According to HSE06 on r2SCAN geometries, a Zn atom (bonded to 4 O; 3.05 Å from the defect) at interstitial H (charge +1; as a hydroxyl; nearest metals Zn at 2.3 Å, In at 2.7 Å, In at 2.7 Å, In at 2.8 Å and Zn at 3.0 Å) in amorphous InGaZnO4 (cooled at 3 K/ps) (remark: such values missed their lab check; a learned potential made the glass) has a C_Q(⁶⁷Zn) of 28.9 MHz.